Crystal; Space group; System; Functional; Remark; Result
reconstructed OH-terminated amorphous SiO2 surface with 0.7 HCl/nm² added; -; recoil ejection of HCl from the surface, kick along the outward normal to the group HCl as a whole, which has no covalent bonds to the surface and whose Cl lies 0.22 Å below the highest atom, 1.45 nm² cell at 0 K, one trajectory after a recoil of 0.5007 eV; r2SCAN molecular dynamics; a learned potential made the glass; "potential energy gain after 31.3 fs 0.02 eV; potential energy gain after 64.3 fs 0.07 eV; potential energy gain after 100.3 fs 0.15 eV; potential energy gain after 142.3 fs 0.23 eV; potential energy gain after 191.8 fs 0.29 eV"
Ru thermal ALD on Ru(10-15) with Ru(TMM)(CO)3 as the precursor and HCOOH as the co-reactant; -; doses: 10 Pa for 2 s then 100 Pa for 10 s, with 5 s purges, tmm: trimethylenemethane; a mean-field microkinetic model on r2SCAN+rVV10//rev-vdW-DF2 (worse than guessing on published processes); "this model missed its lab check; every site acts as a step edge in the model; the precursor already loosens a ligand as it lands; the model has no sink for the precursor's carbon, so any that stays limits growth; no growth of Ru, with solid C favoured; that may be false, as this functional puts deposition too far uphill"; net Ru GPC at 300 °C 0.015 atoms/nm²
one Zr adatom at the triangular-microfaceted B step of the Pt(111) surface; -; -; GGA-PBEsol; "the same calculation in r2SCAN+rVV10 missed its lab check on metal adatoms; one such structure, met by chance"; Ead from the free atom, after surface incorporation or rearrangement -9.833 eV
amorphous Ga-Zn oxide (Ga:Zn = 5:1); -; "Zn atom (neighbours O at 1.99, 2.01, 2.04, 2.06 and 2.36 Å; nearest metal Ga at 2.97 Å; 3.09 Å from the defect) at interstitial H (charge +1; as a hydroxyl; nearest metals Ga at 2.4 Å, Ga at 2.4 Å, Ga at 2.5 Å, Ga at 2.9 Å and Zn at 3.1 Å)"; LAK ΔSCF on r2SCAN geometries; "not checked against measurements; a learned potential made the glass; without the cell's charged background, about 0.2 eV higher per unit of positive charge"; Zn 2p XPS binding energy shift vs. the mean over Zn atoms in the defect-free film 0.23 eV
cubic Y2O3; -; complex formed by a Zr substitutional on Y and an O interstitial, charge 0, spin 1/2, on the Y site with 6 O at a mean 2.28 Å, about C1 symmetry, nucleus: Y with 6 O at 2.25 to 2.30 Å, 4.15 Å from the atom with the most spin; r2SCAN on HSE06 geometries; this charge is never the stable one; Voronoi atomic spin population ρ 0.004 electrons
monoclinic ZrO2; P21/c; Ge on Zr's site next to Hf on Zr's site, charge -1, spin 1/2, about C1 symmetry, nucleus: Zr with 7 O at 2.04 to 2.28 Å, 3.65 Å from the atom with the most spin; HSE; this charge is never the stable one; "⁹¹Zr quadrupole coupling constant CQ -21.6 MHz; quadrupole asymmetry parameter 0.36; Voronoi atomic spin population ρ 0.011 electrons; atomic s spin population ρs (PAW sphere) 0.002 electrons; integrated p spin density inside the atomic PAW sphere 0.001 electrons; d-orbital spin population in the atom's PAW sphere 0.009 electrons"
amorphous Ta2O5 with 4.7 OH per nm²; -; "O atom (in C4H13N2OTi; bonded to H and Ti; donating an H bond to O) of the adsorbed product of the step O-Ti(NMe2)3* + H2O → O-Ti(NMe2)2(OH)* + HNMe2 (earlier: Ti(NMe2)4 binds at O-H and loses NMe2 as HNMe2), coverage 0.79 per nm²"; r2SCAN+rVV10; "one small patch, and a learned potential made the glass; the surface is metastable, as it has a lower form; the product may have lower forms"; "interatomic distance between bonded O and H atoms 1.00 Å; interatomic distance between bonded O and Ti atoms 1.75 Å; H···acceptor distance of the hydrogen bond donated to O 1.63 Å; height above the topmost non-hydrogen atom of the adsorbate-free surface 0.4 Å"
amorphous GeS2; -; reaction Ge-S + H2S → Ge-SH + H-S of one molecule with one Ge-S bond, at one 2.21 Å bond picked as typical, with the attacked Ge bonded to 4 S, and the leaving S to 2 Ge at an angle of 98° to the bond, in the product; r2SCAN+rVV10; a learned potential made the glass; "distance between the attacked Ge and the leaving S 3.23 Å; d(Ge–S) between the attacked atom and the S from the molecule 2.24 Å; distance d(S–H) between the molecule's S and the H being transferred 4.49 Å; distance between the leaving S and the transferred H 1.35 Å"
zircon (ZrSiO4); -; Ru substitutional on Si; DD-RSH-CAM; -; "ZPL for capture of a valence-band hole (initial charge state -1) 4.43 eV; reorganisation energy λ for hole capture by a centre of charge -1 1.01 eV; mean phonon energy ħω for hole capture at q = -1 88 meV; lower bound on the Huang–Rhys factor S for hole capture in charge state -1 11.6; classical activation barrier to radiationless hole capture at a centre of charge -1 2.87 eV; photoluminescence peak energy for radiative recombination of a valence-band hole with the defect in charge state -1 3.41 eV"
non-crystalline In–Ga–Zn oxide with [In]:[Ga]:[Zn] = 1:1:2; -; In atom (bonded to 6 O at 2.05 to 2.26 Å), defect-free, quenched sample 7; LAK on r2SCAN geometries; "such values missed their lab check, which had only other elements; a learned potential made the glass"; ¹¹⁵In quadrupolar coupling constant C_Q 189 MHz
a-InGaZnO4 terminated by OH at an areal density of 6.9 nm⁻²; -; "band of the Si-H stretch of SiH3 bonded to O (the 3rd highest in wavenumber of 3 such; one mode per cell) at the reacting site before the step O-H* + O-SiH3* → (O)2SiH2* + H2 (earlier: SiH3(NiPr2) binds at O-H and loses NiPr2 as HNiPr2), 1.2 nm² cell"; GGA-PBEsol; one small patch, and a learned potential made the glass; mean bond distance of the stretching bonds 1.517 Å
Cl diffusion along the coherent interface of Ir(111) with Ru(0001); -; matched at 1:1 surface cells, rotated by 0°, Ru strained by 0.5% and 0.5%; GGA-PBEsol; "the same calculation in r2SCAN missed its lab check; an idealized interface; the defect probably lies lower away from the interface"; "migration energy of the Cl interstitial or interstitialcy along [-101] 1.07 eV; migration energy of the Cl interstitial or interstitialcy along [1-21] 1.07 eV"
gaseous PtBr4; -; name: platinum tetrabromide; binary-encounter-Bethe (BEB) theory on Hartree-Fock orbitals with an ωB97M-V threshold; "not checked against measurements; a ground state's spin is unsure"; "⟨σ_ion v⟩ for Maxwellian electrons at kT_e = 2 eV 4.7e-16 m³/s; ⟨σ_ion v⟩ for Maxwellian electrons at kT_e = 3 eV 4.2e-15 m³/s"
N vacancy decorated with 2 H atoms in the interfacial region of Al2O3 on GaN(0001); -; 0.9 Å into the GaN from interface 2, the N face, (000-1), of GaN against Al2O3; TASK; "one site in one model; a metastable level in HSE06; the same calculation in HSE06 missed its lab check"; "(+3/+2) charge transition level above the VBM of GaN 2.13 eV; (+2/+1) charge transition level above the VBM of GaN 1.31 eV; (0/-1) charge transition level above the VBM of GaN 2.62 eV"
aqueous conversion of [Bi(H3SiO4)2(H2O)3]⁺ (roughly square pyramidal, singlet, ligand bound by 2 O, protonated at O ×6) to [Bi(H3SiO4)2(H2O)2]⁺ (seesaw, singlet, ligand bound by 2 O, protonated at O ×6); -; "balanced by liquid water; ligand, in any protonation state: silicate"; r2SCAN-D4/SMD//B3LYP-D4 with no outer waters; not checked against measurements; ΔG°(25 °C) 17.1 kJ mol⁻¹
the aqueous cleavage of the Cd-S bond of Cd(OH)(H2O)2-SH (a cluster model of CdS) by HF; -; 3 further explicit waters, etchant at 1 mol/L, a path on which the metal first binds the new group; ωB97M-V/C-PCM//B3LYP-D4; "this method missed its lab check; includes the metal's uptake of water; the metal may hold too few waters"; "free energy of the pre-reaction complex with respect to the isolated reactants at 25 °C -54.0 kJ mol⁻¹; ΔG of TS1 for Cd-F bond formation at 25 °C with respect to the separate reactants -37.7 kJ mol⁻¹; Gibbs energy with respect to the infinitely separated reactants of the intermediate with the bond intact and a new group other than water coordinated to the metal at 25 °C -45.7 kJ mol⁻¹; Gibbs free energy of TS2 (Cd–S bond cleavage) relative to the separated reactants at 25 °C 16.1 kJ mol⁻¹; free energy of the product complex with respect to the isolated reactants at 25 °C 2.5 kJ mol⁻¹"